First-principles data

LAK on r2SCAN geometries predicts that a Ga atom (bonded to 4 O; 3.96 Å from the defect) at an O vacancy holding two H (charge 0; as two H on metals; the missing O was bonded to 3 Ga; nearest metals Ga at 2.0 Å, Ga at 2.1 Å, Ga at 2.5 Å, Ga at 3.4 Å and In at 3.5 Å) in a-InGaO (In:Ga = 1:5) (remark: such values missed their lab check; a learned potential made the glass) has a gallium-71 quadrupolar coupling C_Q of -13.9 MHz.
LAK on r2SCAN geometries gives a Ga atom (bonded to 5 O; 2.62 Å from the defect) at interstitial H (charge -1; as H on metal; nearest metals Zn at 1.6 Å, Ga at 2.6 Å, Zn at 2.7 Å, Zn at 3.0 Å and Ga at 3.0 Å) in a-GaZnO (Ga:Zn = 1:5) (remark: such values missed their lab check; a learned potential made the glass; usually not the lowest form at this charge; includes a lasting rearrangement of the glass) a gallium-71 quadrupolar coupling C_Q of -13.2 MHz.
HSE06 on r2SCAN geometries predicts that a Ga atom (bonded to 5 O; 3.03 Å from the defect) at interstitial H (charge -1; as a hydroxyl; nearest metals Ga at 2.4 Å, Ga at 2.6 Å, Ga at 3.0 Å, Ga at 3.4 Å and Ga at 3.4 Å) in amorphous Ga2O3 (remark: such values missed their lab check; a learned potential made the glass; metals trap two of the electrons; includes a lasting rearrangement of the glass) has a gallium-71 quadrupolar coupling C_Q of -17.6 MHz.
r2SCAN meta-GGA predicts that a Ga atom (bonded to 4 O; 2.53 Å from the defect) at interstitial H (charge -1; as a hydroxyl; nearest metals Ga at 2.5 Å, Zn at 2.5 Å, Ga at 2.5 Å, Ga at 2.7 Å and Ga at 2.8 Å) in a-GaZnO (Ga:Zn = 2:1) (remark: such values missed their lab check; a learned potential made the glass; metals trap two of the electrons) has a gallium-71 quadrupolar coupling C_Q of 26.4 MHz and a η (EFG) of 0.30.
r2SCAN meta-GGA gives a Ga atom (bonded to 4 O; 3.52 Å from the defect) at an O vacancy (charge +2; the missing O was bonded to 1 Ga and 2 Zn; nearest metals Ga at 2.2 Å, Zn at 2.4 Å, Zn at 2.6 Å, Ga at 3.2 Å and Ga at 3.5 Å) in amorphous In-Ga-Zn oxide (In:Ga:Zn = 1:4:1) (remark: such values missed their lab check; a learned potential made the glass; includes a lasting rearrangement of the glass) a gallium-71 quadrupolar coupling C_Q of -18.8 MHz and a η (EFG) of 0.51.
LAK on r2SCAN geometries predicts that a Ga atom (bonded to 4 O at 1.82 to 1.88 Å) (the lower in coupling of 2 such) in a-GaZnO (Ga:Zn = 1:1) (melt-quench model no. 7, without defects) (remark: such values missed their lab check; a learned potential made the glass) has a gallium-71 quadrupolar coupling C_Q of -13.6 MHz.
LAK on r2SCAN geometries predicts that a Ga atom (bonded to 4 O at 1.83 to 1.86 Å) in amorphous phase of In-Ga-Zn-O with 1:2:1 cation stoichiometry (melt-quench model no. 8, without defects) (remark: such values missed their lab check; a learned potential made the glass) has a gallium-71 quadrupolar coupling C_Q of 9.7 MHz.
HSE06 on r2SCAN geometries predicts that a Ga atom (bonded to 4 O; 3.21 Å from the defect) at an O vacancy (charge +2; the missing O was bonded to 1 In and 2 Ga; nearest metals Ga at 2.0 Å, In at 2.6 Å, Zn at 2.8 Å, Ga at 2.8 Å and Ga at 3.2 Å) in amorphous InGaZnO4 of low density (5.24 g/cm³) (remark: such values missed their lab check; a learned potential made the glass; includes a lasting rearrangement of the glass) has a gallium-71 quadrupolar coupling C_Q of 8.5 MHz.
LAK on r2SCAN geometries predicts that a Ga atom (bonded to 4 O at 1.82 to 1.91 Å) (the lower in coupling of 2 such) in a-GaZnO (Ga:Zn = 5:1) (melt-quench model no. 3, without defects) (remark: such values missed their lab check; a learned potential made the glass) has a gallium-71 quadrupolar coupling C_Q of 17.5 MHz.
LAK on r2SCAN geometries predicts that a Ga atom (bonded to 4 O at 1.81 to 1.88 Å) (the 2nd highest in coupling of 3 such) in amorphous phase of In-Ga-Zn-O with 1:3:2 cation stoichiometry (melt-quench model no. 6, without defects) (remark: such values missed their lab check; a learned potential made the glass) has a gallium-71 quadrupolar coupling C_Q of 15.3 MHz.
r2SCAN meta-GGA predicts that a Ga atom (bonded to 4 O; 3.76 Å from the defect) at an O vacancy (charge +2; the missing O was bonded to 4 Zn; nearest metals Zn at 1.9 Å, Zn at 2.0 Å, Zn at 2.2 Å, Zn at 2.5 Å and Zn at 3.4 Å) in amorphous phase of In-Ga-Zn-O with 1:1:4 cation stoichiometry (remark: such values missed their lab check; a learned potential made the glass; includes a lasting rearrangement of the glass) has a gallium-71 quadrupolar coupling C_Q of -10.8 MHz and a η (EFG) of 0.36.
r2SCAN meta-GGA gives a Ga atom (bonded to 6 O; 2.62 Å from the defect) at interstitial H (charge +1; as a hydroxyl; nearest metals Ga at 2.4 Å, In at 2.6 Å, Ga at 2.6 Å, In at 2.9 Å and In at 2.9 Å) in amorphous phase of In-Ga-Zn-O with 3:1:1 cation stoichiometry (remark: such values missed their lab check; a learned potential made the glass; the sign means little, as η is near 1) a gallium-71 quadrupolar coupling C_Q of -16.3 MHz and a η (EFG) of 0.91.
r2SCAN with semicore states predicts that a Ga atom (bonded to 6 O at 1.86 to 2.21 Å) in a-InGaO (In:Ga = 1:1) (melt-quench model no. 6, without defects) (remark: such values missed their lab check; a learned potential made the glass) has a gallium-71 quadrupolar coupling C_Q of -23.6 MHz.
r2SCAN meta-GGA gives a Ga atom (bonded to 5 O; 3.48 Å from the defect) at interstitial H (charge -1; as a hydroxyl; nearest metals In at 2.8 Å, In at 2.8 Å, In at 3.0 Å, In at 3.0 Å and In at 3.2 Å) in a-InGaO (In:Ga = 2:1) (remark: such values missed their lab check; a learned potential made the glass; metals trap two of the electrons, and in HSE06 such forms are almost never as stable as charge +1; includes a lasting rearrangement of the glass) a gallium-71 quadrupolar coupling C_Q of -18.0 MHz and a η (EFG) of 0.51.
LAK on r2SCAN geometries predicts that a Ga atom (bonded to 4 O at 1.81 to 1.89 Å) in amorphous phase of In-Ga-Zn-O with 1:3:6 cation stoichiometry (melt-quench model no. 6, without defects) (remark: such values missed their lab check; a learned potential made the glass) has a gallium-71 quadrupolar coupling C_Q of 17.6 MHz.
LAK on r2SCAN geometries gives a Ga atom (bonded to 4 O; 3.53 Å from the defect) at an O vacancy holding one H (charge -1; as H on metal; the missing O was bonded to 1 In and 2 Zn; nearest metals Zn at 1.8 Å, Zn at 2.0 Å, In at 2.1 Å, In at 3.3 Å and Ga at 3.4 Å) in amorphous phase of In-Ga-Zn-O with 3:1:2 cation stoichiometry (remark: such values missed their lab check; a learned potential made the glass; it may ionize in a larger cell; metals trap two of the electrons, and in HSE06 such forms are almost never as stable as charge +1) a gallium-71 quadrupolar coupling C_Q of 13.0 MHz.